DFT results

r2SCAN+rVV10 gives Bi_6 cluster on the bare buckled-dimer Si(100) surface in its p(2×2) cell (before reaction with the surface) (remark: this method missed its lab check) a ΔE(upright or heaped − flat-lying) of 0.73 eV.